Computed values

compound & space group & system & functional & remark & result \\
\hline
rock-salt MgO & - & magnesium-site lead (Pb$_{Mg}$), neutral, 1e20 defects/cm³, 300 K, relaxation-time approximation & PBEsol (partly with r2SCAN force constants) + T-matrix and Boltzmann transport & the same calculation in r2SCAN missed its lab check & frequency below which phonons carry 50% of the heat 6.7 THz; phonon mean free path ℓ at which the normalised accumulated κ is 50% 18 nm \\
amorphous HfO$_2$ film surface with an areal OH density of 6.7/nm² & - & reaction O-H* + HfCp(NMe2)3 → O-Hf(C5H5)(NMe2)2* + HNMe2 (HfCp(NMe2)3 = (cyclopentadienyl)tris(dimethylamido)hafnium) at a full inhibitor layer of benzenethiol (bound by PhSH + OH* → C6H5S* + H2O; 4.2 per nm²), 1.19 nm² cell & ωB97M-V//r2SCAN+rVV10 & not checked against measurements; a surface atom is drawn up, over an unknown barrier; one patch of a glass that a learned potential made; the separated products may be too high & ΔE$_{rxn}$ (separated reactants → separated products) 0.31 eV \\
non-crystalline SiOₓ of composition x = 1.5 (Si$_{44}$O$_{66}$ cell) & - & reaction Si-Si + NH3 → Si-NH2 + H-Si of one molecule with one Si-Si bond, at one 2.42 Å bond picked for a low transition state, with the attacked Si bonded to 2 O and 2 Si, and the leaving Si to 2 O and 2 Si at angles of 101°, 105° and 125° to the bond & r2SCAN+rVV10 & this method missed its lab check on reaction energies; the glass is a bond-switching model & overall reaction energy from the free gas molecule and guest-free glass to the product (negative if downhill) -0.38 eV \\
the gas-phase dissociative ionization e⁻ + RhF2(OH) → RhF(OH) + F⁺ + 2 e⁻ & - & - & B2GP-PLYP-D3(BJ)//ωB97X-D3(BJ) & not checked against measurements & thermochemical threshold at 0 K 20.34 eV \\
monoclinic ordered Hf$_{0.5}$Zr$_{0.5}$O$_2$ & Pc & oxygen–oxygen defect pair (O$_{i}$–O$_{i}$), polar orthorhombic phase, Hf and Zr in alternate (001) planes, charge +1, spin 1/2, about C1 symmetry, nucleus: Hf with 8 O at 2.05 to 2.36 Å, 2.19 Å from the atom with the most spin & DD-PBE0 on HSE06 geometries & this charge is never the stable one & Voronoi spin population of the atom -0.008 electrons \\
dried amorphous SiO2, with strained, exposed Si and 1.4 free OH per nm² & - & reaction MoOCl4 → MoOCl3* + Cl*, 1.45 nm² cell & rev-vdW-DF2//r2SCAN+rVV10 & not checked against measurements; one patch of a glass that a learned potential made; the slab has a lower form & reaction energy from the separated reactants to the adsorbed products -2.61 eV \\
monoclinic (P21/c) ZrO2 with Al on 6.25% of the cation sites and F on 3.12% of the anion sites & - & stress-free, one quasi-random Zr30Al2O62F2 cell & DFT-PBEsol & not checked against measurements & shortest pseudocubic lattice parameter 5.118 Å; middle pseudocubic lattice parameter 5.162 Å; longest pseudocubic lattice constant 5.312 Å \\
isolated neutral Tc–Bi atom pair & - & lowest electronic state found, relative to the separate atoms & scalar-relativistic CCSD(T) & not checked against measurements; lacks spin-orbit coupling, which matters here & two-body interaction energy at 1.2 Å separation 134.4 eV; two-body interaction energy at 1.3 Å separation 89.50 eV; two-body interaction energy at 1.4 Å separation 59.51 eV; two-body interaction energy at 1.5 Å separation 39.95 eV; two-body interaction energy at 1.8 Å separation 9.835 eV; two-body interaction energy at 2 Å separation 2.491 eV \\
the aqueous cleavage of the Nb-O bond of NbO(OH)2-ONbO(OH)2 (a cluster model of Nb2O5) by H3PO4 & - & 3 further explicit waters, etchant at 1 mol/L, a path on which the metal first binds the new group & PBE0-D3(BJ)/SMD//B3LYP-D4 & this method missed its lab check; includes the metal's uptake of water; the metal may hold too few waters; forms with a further bridge, which can be much lower, were left out & Gibbs free energy of the reactant complex relative to the separated reactants at 25 °C -4.0 kJ mol⁻¹; Gibbs free energy of the first transition state (Nb-O bond formation) relative to the separated reactants at 25 °C 4.5 kJ mol⁻¹; Gibbs free energy of the first intermediate (bond intact, new non-water ligand on the metal) relative to the separated reactants at 25 °C -3.7 kJ mol⁻¹; Gibbs free energy change at 25 °C from the separated reactants to the second intermediate, with the bond intact and a new non-water ligand on the metal center -44.3 kJ mol⁻¹; ΔG(TS3, 2 H transfers) vs. separated reactants at 25 °C -17.9 kJ mol⁻¹; relative Gibbs energy of IM3 (bond unbroken, new non-aqua ligand on the metal center, separated reactants = 0, 25 °C) -13.8 kJ mol⁻¹ \\
dissociation of adsorbed HBr into adsorbed Br and H atoms on the Si-terminated (021) surface of C49-TiSi$_2$ (lattice constants a < c < b) & - & - & rev-vdW-DF2 & - & Br-H bond length in the transition state (breaking bond) 1.61 Å; abs(ν$_{imag}$) at the TS, rigid slab 107 1/cm; net atomic Bader charges summed over the adsorbate in the transition state -0.20 e; change in forward activation energy on including zero-point energy -0.05 eV \\
the first transition state in the aqueous cleavage of the Si-N bond of Si(OH)3-NHSiH3 (a cluster model of silicon nitride) by H2PO4⁻ & - & 3 further explicit waters, etchant at 1 mol/L, associative path; at this point: Si-O forms and H transfer & ωB97M-V/SMD//B3LYP-D4 & - & Si–N(leaving group) Wiberg bond index 0.48; net atomic charge of the silicon centre from intrinsic atomic orbitals 1.82 e; leaving-nitrogen IAO charge -0.95 e; WBI of the forming Si–O bond 0.23 \\
gas-phase ion-pair formation e⁻ + Rh(iPr-amd)(CO)2 → Rh(CO)2⁻ + iPr-amd⁺ (rearranged) + e⁻ & - & iPr-amd: N,N'-diisopropylacetamidinato & B2GP-PLYP-D3(BJ)//ωB97X-D3(BJ) & not checked against measurements & thermochemical threshold at 0 K 7.18 eV \\